## Na2AgPS4 (#31)
r²SCAN results
shortest P–S bond length: 2.04 Å
shortest Ag–S bond length: 2.46 Å
shortest Na–S bond length: 2.83 Å

## CrFeSb4 (P2/m)
r²SCAN results
shortest Fe–Sb bond length: 2.59 Å
shortest Cr–Sb bond length: 2.74 Å

## HfMn3B2 (#191)
r²SCAN results
shortest Mn–B bond length: 2.12 Å
shortest Hf–B bond length: 2.89 Å

## MgZn3Al3 (#176)
r²SCAN results
shortest Zn–Al bond length: 2.65 Å
shortest Mg–Zn bond length: 2.78 Å

## Tl3Bi3PaSe8 (#166)
r2SCAN+rVV10 results
shortest Pa–Se bond length: 2.88 Å
shortest Bi–Se bond length: 2.94 Å
shortest Tl–Se bond length: 3.24 Å

## Cs2NaScBi2 (Ibam)
r2SCAN+rVV10 results
shortest Sc–Bi bond length: 2.95 Å
shortest Na–Bi bond length: 3.25 Å
shortest Cs–Na bond length: 3.97 Å

## CsK3Zn4Cl12 (#155)
r2SCAN+rVV10 results
shortest Zn–Cl bond length: 2.17 Å
shortest K–Cl bond length: 3.03 Å
shortest Cs–Cl bond length: 3.53 Å

## C4H6N8O4 (#43)
r2SCAN+rVV10 results
shortest H–N bond length: 1.02 Å
shortest C–H bond length: 1.09 Å
shortest O–N bond length: 1.24 Å
shortest N–N bond length: 1.33 Å
shortest C–N bond length: 1.34 Å

## CePtAl5 (#123)
r²SCAN results
shortest Pt–Al bond length: 2.57 Å
shortest Al–Al bond length: 2.76 Å
shortest Ce–Al bond length: 3.02 Å

## CaSnSiS4 (#11)
r2SCAN+rVV10 results
shortest Si–S bond length: 2.08 Å
shortest Sn–S bond length: 2.73 Å
shortest Ca–S bond length: 2.76 Å

## Sr2YCu2CrO8 (#123)
r2SCAN+U results
shortest Cr–O bond length: 1.79 Å
shortest Cu–O bond length: 1.92 Å
shortest Y–O bond length: 2.39 Å
shortest Sr–O bond length: 2.71 Å

## Li2Tl(CO3)(PO4) (#11)
r²SCAN results
shortest C–O bond length: 1.27 Å
shortest P–O bond length: 1.54 Å
shortest Li–O bond length: 1.98 Å
shortest Tl–O bond length: 2.18 Å

## BaFe4P12 (Im-3)
r²SCAN results
shortest P–P bond length: 2.27 Å
shortest Fe–P bond length: 2.28 Å
shortest Ba–P bond length: 3.05 Å

## Sr4GaP (#65)
r²SCAN results
shortest Sr–P bond length: 3.03 Å
shortest Sr–Ga bond length: 3.19 Å

## LaMg3Ni2 (C2/m)
r²SCAN results
shortest Ni–Ni bond length: 2.38 Å
shortest Mg–Ni bond length: 2.65 Å
shortest La–Ni bond length: 2.88 Å

## Cs4PdGe2O7 (#2)
r²SCAN results
shortest Ge–O bond length: 1.71 Å
shortest Pd–O bond length: 2.06 Å
shortest Cs–O bond length: 2.96 Å